{"compound": "Mn4FeCo3 intermetallic", "space_group": "Immm", "method": "DFT-r2SCAN", "density [g/cm³]": 7.76, "energy above competing phases [meV/atom]": 58, "cohesive energy [eV/atom]": 4.14, "states at Fermi level [per eV per atom]": 0.25}
{"compound": "ScCu4Ga intermetallic", "space_group": "F-43m", "method": "DFT (LDA)", "density [g/cm³]": 7.92, "states at Fermi level [per eV per atom]": 0.06}